First-principles data

We ran r2SCAN meta-GGA on heavily doped Ge (Fd-3m) with B substituting for 0.781% of the host atoms (3.4×10²⁰ cm⁻³) (neutral dopants on a regular lattice, r2SCAN cell of the dopant-free crystal, SOC off, L valley used for the CBM) (remark: the same calculation in HSE06 missed its lab check; the band edge that is followed isn't the host's outermost in this method) and found that its calculated ΔE$_g$ on doping (host-like band edges) is -0.015 eV.

We ran DFT (PBEsol) on antisite disorder in RhAl in Pm-3m (long-range order parameter 0.51, where 1 is ordered and 0 random) (remark: the lattice partly rebuilt itself on relaxing; a cell changed shape, which a film might not allow; not fully relaxed) and found that its root mean square deviation (RMSD) of atomic positions from the lattice sites is 0.39 Å and its largest principal strain against the perfect crystal at equal volume (in any cell, uncertain by up to 2 points) is 9.4 %.

When the (201) surface of RhSi in Pnma (outer planes as cut: RhSi/RhSi/Rh/Si at depths of 0.0/1.0/1.3/1.6 Å, axes: 5.6 × 3.1 × 6.4 Å) is calculated with optB88-vdW//rev-vdW-DF2 (remark: not checked against measurements), the workfunction is 4.9 eV.

We ran r2SCAN meta-GGA on an O atom (bonded to 2 Ga and 1 Zn; 3.46 Å from the defect) at an O vacancy (charge 0; the missing O was bonded to 1 Ga and 2 Zn; nearest metals Zn at 1.6 Å, Ga at 1.7 Å, Zn at 1.8 Å, Zn at 2.7 Å and Zn at 3.3 Å) in amorphous InGaZnO4 (remark: such values missed their lab check; a learned potential made the glass) and found that its ¹⁷O NMR quadrupolar coupling parameter C_Q is 4.67 MHz and its EFG asymmetry parameter η is 0.64.

We ran HSE06-D3(BJ)//r2SCAN+rVV10 on the reaction O-H* + SiMe2Cl2 → O-SiMe2Cl* + HCl (SiMe2Cl2 = dichlorodimethylsilane) on a-SiO$_2$ with an OH site density of 4.1 sites/nm² (1.45 nm² periodic slab model) (remark: r2SCAN+rVV10 missed its lab check on barriers; one patch of a glass that a learned potential made; the reference surface relaxed to a lower form; the slab has a lower form) and found that its apparent activation energy relative to the separated reactants is 0.22 eV.

We ran HSE06-D3(BJ)//r2SCAN+rVV10 on the reaction O-H* + SiH3Cl → O-SiH3* + HCl on a-Al$_2$O$_3$ with an OH site density of 7.2 sites/nm² (1.11 nm² periodic slab model) (remark: r2SCAN+rVV10 missed its lab check on barriers; a higher saddle may lie on the way; one patch of a glass that a learned potential made; other bonds change too; the saddle may be that of another motion; the slab has a lower form) and found that its apparent activation energy relative to the separated reactants is -0.46 eV.

We ran ωB97M-V//ωB97X-D3(BJ) on gaseous SnHI (name: hydridoiodotin) and found that its Sn 5p contribution to the orbital occupied by the extra electron at the optimized anion geometry is 92 %, its I 5p contribution to the orbital occupied by the extra electron at the optimized anion geometry is 6 % and its r.m.s. radius of the attached electron's orbital in the geometry-optimised anion is 2.1 Å.

When the gas-phase reaction WBr → W + Br is calculated with r2SCAN-D4//PBE0-D3(BJ) (remark: a ground state's spin is unsure), the BDE at 298 K is 348.2 kJ mol⁻¹.

When an O atom (bonded to 2 In and 2 Zn; 3.74 Å from the defect) at interstitial H (charge +1; as a hydroxyl; nearest metals Zn at 2.1 Å, Zn at 2.4 Å, In at 2.6 Å, In at 2.7 Å and Zn at 2.7 Å) in a-In-Zn-O (cation ratio In:Zn = 1:3) is calculated with LAK on r2SCAN geometries (remark: such values missed their lab check; a learned potential made the glass; includes a lasting rearrangement of the glass), the ¹⁷O NMR quadrupolar coupling parameter C_Q is 3.13 MHz.

When the F + Ni system (two neutral atoms in free space) (lowest-energy state found, with respect to the isolated atoms) is calculated with scalar-relativistic PBE0 (remark: not checked against measurements), the interatomic potential at 0.4 Å is 966.5 eV, the interatomic potential at 0.45 Å is 670.1 eV, the interatomic potential at 0.5 Å is 474.4 eV, the interatomic potential at 0.6 Å is 253.5 eV, the interatomic potential at 0.7 Å is 144.8 eV and the interatomic potential at 0.8 Å is 85.86 eV.

When Br_Se at the ISF on the (111) plane in zinc monoselenide (ZnSe) in No. 216 (charge state +1) is calculated with PBEsol on r2SCAN geometries (remark: not checked against measurements), the dopant segregation energy at the site closest to the fault plane, taken from the side of the polar fault with the lower dopant energy, negative values meaning segregation is favored is -0.010 eV and the minimum segregation energy over sites near the planar fault, for the side of the polar fault on which the defect has the lower energy, negative if bound to the fault is -0.012 eV.

When a free-standing (111) film of 5 cation layers cut from polar orthorhombic (Pca21) Hf0.5Zr0.5O2 (polar axis c, Hf and Zr in alternate planes, with 3 H2O taken up on each face per 45 Å² cell) is calculated with r2SCAN+rVV10 (remark: not checked against measurements), the average bond length of 3-fold coordinated O at the negative polar surface is 2.12 Å, the average partial charge (Bader) of O with cation coordination number 3 at the negative polar surface is -1.32 e, the average bond length of 4-fold coordinated O at the negative polar surface is 2.18 Å, the average partial charge (Bader) of O with cation coordination number 4 at the negative polar surface is -1.35 e, the mean bond length ⟨d⟩ between OH and its 1 cation neighbour on the face with negative bound charge is 2.09 Å and the mean Bader charge on OH bonded to 1 cation at the negative polar face is -0.68 e.

We ran RPBE//r2SCAN+rVV10 on the reaction Mo(CO)6 → Mo(CO)5* + CO (neutral ligand's displacement) on hydroxylated monoclinic HfO2(-111), with 2.3 terminal OH and 2.3 bridging OH per nm² (1.31 nm² cell) (remark: not checked against measurements; the barrier may be largely the molecule's release from another site) and found that its TS energy vs. separated reactants is 1.90 eV and its reverse barrier from the adsorbed products is 0.12 eV.

We ran rev-vdW-DF2 on the reaction RuF4* → RuF3* + F* on Al-terminated RuAl(100) precovered with 11.2 F per nm² (periodic surface cell of 1.07 square nanometres) (remark: this method puts whole depositions too far uphill; the surface itself rearranges; the layer rearranges into a higher form than its reference, and a lower one may exist) and found that its Δ$_r$E for separately adsorbed species is 0.38 eV.

We ran PBE0-D3(BJ) on r2SCAN+rVV10 geometries on the reaction Si-N + H2S → Si-SH + H-N of one molecule with one Si-N bond in hydrogenated amorphous silicon nitride (SiN:H) with 20% H (modelled as Si44N62H26) (at one 1.79 Å bond picked for a low transition state, with the attacked Si bonded to 1 H and 3 N, and the leaving N to 1 H and 2 Si at angles of 119° and 126° to the bond) (remark: barely checked against measurements; the glass is a bond-switching model; probably about 0.2 eV too low, to judge by coupled cluster on molecules; includes a lasting rearrangement of the glass) and found that its transition-state energy relative to the gas-phase molecule and pristine glass is 0.27 eV.

We ran CCSD(T)//ωB97X-D3(BJ) on dissociative ionization of gaseous BCl$_3$(OH$_2$) by electron impact to give BCl$_3$ + H$_2$O⁺ + 2 e⁻ (remark: not checked against measurements) and found that its 0 K thermochemical threshold energy is 12.74 eV.

We ran PBE0-D3(BJ)//ωB97X-D3(BJ) on the oxidative addition reaction IrCl(CO)$_2$ + H$_2$O → IrH(OH)Cl(CO)$_2$ in the gas phase (remark: the same calculation in ωB97M-V missed its lab check on activation energies) and found that its enthalpy of the singlet transition state relative to the separated reactants at 298 K is 31.4 kJ mol⁻¹.

We ran LAK on r2SCAN geometries on an O atom (bonded to 1 In, 1 Ga and 1 Zn; 3.62 Å from the defect) at an O vacancy (charge +2; the missing O was bonded to 1 In and 2 Ga; nearest metals Ga at 2.6 Å, In at 2.7 Å, Ga at 3.1 Å, Ga at 3.3 Å and Zn at 3.4 Å) in amorphous In-Ga-Zn oxide (In:Ga:Zn = 1:4:1) (remark: such values missed their lab check; a learned potential made the glass; includes a lasting rearrangement of the glass) and found that its ¹⁷O NMR quadrupolar coupling parameter C_Q is 4.40 MHz.

When the reaction O-H* + AlCl3 → O-AlCl2* + HCl (first ligand exchange) on hydroxylated hexagonal La$_2$O$_3$(0001) (10.0 OH nm⁻²) (1.20 nm² simulation cell) is calculated with r2SCAN+rVV10 (remark: not checked against measurements), the precursor-state adsorption energy before reaction (negative = bound) is -3.57 eV, the energy of reaction between isolated reactants and isolated products is -2.43 eV, the energy change from separated reactants to products still adsorbed on the surface is -2.91 eV and the energy needed to release the adsorbed product into the gas phase is 0.49 eV.

When an adlayer of cod on Al/Ir-terminated IrAl(110) (1.79 nm² cell, cod: 1,5-cyclooctadiene) is calculated with RPBE//rev-vdW-DF2 (remark: not checked against measurements), the average binding energy per adsorbate at 0.6 per nm², with negative meaning bound is -0.14 eV, the average binding energy per adsorbate at 1.1 per nm², with negative meaning bound is 0.03 eV, the average binding energy per adsorbate at 1.7 per nm², with negative meaning bound is 0.12 eV, the average binding energy per adsorbate at 2.2 per nm², with negative meaning bound is 0.18 eV, the average binding energy per adsorbate at 2.8 per nm², with negative meaning bound is 0.27 eV and the average binding energy per adsorbate at 3.4 per nm², with negative meaning bound is 0.72 eV.

When Ni(CH3N(CH3)CH2CHN(CH3)CH3)Cl2 adsorbed on Ni(111) is calculated with rev-vdW-DF2 (remark: some starts fell apart, so it may be short-lived), the nearest-neighbor distance from adsorbate Ni to surface Ni is 2.38 Å, the minimum bond length from adsorbed-species carbon to surface nickel is 2.11 Å, the minimum bond length from adsorbed-species chlorine to surface nickel is 2.24 Å, the longest C–N bond in the adsorbed species is 1.49 Å, the C-C bond length of the adsorbed species is 1.53 Å and the length of the Ni–N bond in the adsorbed state is 2.08 Å.

We ran RPBE on the •Si≡Si3 defect near the HfSiO$_4$/Si(001) interface (0.6 Å into the Si from interface 1, the upper (001) face of Si against HfSiO4, total charge 0, reaction: Si• + H2O → Si-OH + H) (remark: one path at one site in one model; the released atom ends up bonded, not free; an end point may not be fully relaxed; the path dips below its start; the reactants have a lower arrangement; not checked against measurements) and found that its initial-state energy relative to the isolated neutral dangling bond and gas-phase H$_2$O is 0.56 eV.

We ran ωB97M-V//ωB97X-D3(BJ) on gaseous Se(SH) (name: (sulfanyl)selenium) (remark: a ground state's spin is unsure) and found that its cation energy change on optimisation from the neutral molecule's geometry is -0.02 eV.

We ran HISS on one N atom replacing one O atom in amorphous In-Ga-Zn oxide (In:Ga:Zn atomic ratio 5:1:3) (O site, originally CN = 4 with r(O–Zn) = 1.90, 2.10 Å and r(O–In) = 2.11, 2.15 Å, E$_C$ − E$_F$ = 0, w.r.t. ½N$_2$ and ½O$_2$) (remark: a learned potential made the glass; not checked against measurements, and a related check on crystals missed; a single hole may be bound too weakly; one site in one model) and found that its formation energy of the defect in the 0 charge state is 4.82 eV.

We ran CCSD(T)//ωB97X-D3(BJ) on dissociative ionization of gaseous MoH(CO)$_3$ by electron impact to give MoH(CO)$_2$ + CO⁺ + 2 e⁻ (remark: not checked against measurements) and found that its 0 K thermochemical threshold energy is 15.39 eV.

We ran r2SCAN with HSE06 band edges on Cr$_{\mathrm{i}}$ in Al$_7$ScN$_8$ in No. 8 (chemically ordered alloy, growth conditions giving the lowest formation energy, Δμ(Cr) = 0 eV with respect to elemental Cr) (remark: a lower state may be missing; the defect may not keep this charge in a larger cell; an unsure finite-size correction; not checked against measurements) and found that its defect formation energy at the valence band maximum (q = +5) is -2.29 eV.

When an O vacancy near the interface of amorphous ZrO2 on amorphous Al2O3 (0.3 Å into the amorphous Al2O3 from interface 2, at a site bonded to 1 Al + 2 Zr) is calculated with HSE06 hybrid DFT (remark: one site in one model; this method missed its lab check), the isotropic 91Zr hyperfine parameter at the most spin-polarized atom in charge state +1 is -64.6 MHz.

We ran r2SCAN meta-GGA on one extra K atom in phosphosilicate glass whose P:Si atomic ratio is 1:8 (net charge +1, mean of per-cell minimum-energy sites) (remark: the glass is a bond-switching model) and found that its Bader effective charge of K, positive for electron loss is 0.91 e and its total spin magnetic moment is 0 μB.

When a Cl atom (bonded to Si; one of 2 alike) of intact adsorbed SiH2Cl2 on pristine (001) facet of C54-type TiSi$_2$ (surface coverage 0.64 nm⁻²) is calculated with RPBE ΔSCF on r2SCAN+rVV10 geometries (remark: not checked against measurements; the thin slab distorts; the surface is metastable, as it has a lower form; at best metastable, as a reacted form is lower), the Cl 2p3/2 XPS chemical shift referenced to Cl bonded to Si in the free SiH$_2$Cl$_2$ molecule after addition of the adsorbate-free surface's work function is -3.91 eV.

We ran r2SCAN meta-GGA on a Ga atom (bonded to 5 O at 1.86 to 2.07 Å) in a-Ga-Zn-O (cation ratio Ga:Zn = 5:1) (quenched sample no. 2, free of defects) (remark: such values missed their lab check; a learned potential made the glass) and found that its ⁷¹Ga quadrupolar coupling constant C_Q is -17.3 MHz and its EFG asymmetry parameter η is 0.83.

We ran PBE0-D3(BJ) on r2SCAN+rVV10 geometries on one CH4 molecule in hydrogenated a-Si containing 10 atomic percent hydrogen (represented by H$_{12}$Si$_{108}$) (remark: not checked against measurements; a learned potential made the glass) and found that its ΔE$_{sol}$ (free gas → lowest-energy site, negative if exothermic, median over 5 cells) is -0.06 eV.

When Hf(OEt)4 adsorbed on Ru(0001), with a full layer of H in fcc hollows (coverage 0.63 per nm², reacted: HfC8H21O4 (with H from the surface, on Ru)) is calculated with vdW-DF2 (remark: not checked against measurements; counts from the monomer, though the vapour can be largely dimers; other products may be lower), the E$_{ads}$ for reactive adsorption from the gas phase (negative if exothermic) is -0.56 eV.